Formula & Symmetry & System & Functional & Calculated band gap [eV] \\
\hline
TaWC2 & R-3m & +2.4% uniaxial strain along [0001] & PBE & 0.00 \\
orthorhombic Si₃C & Pmn2₁, No. 31 & - & r2SCAN+rVV10 & 0.00 \\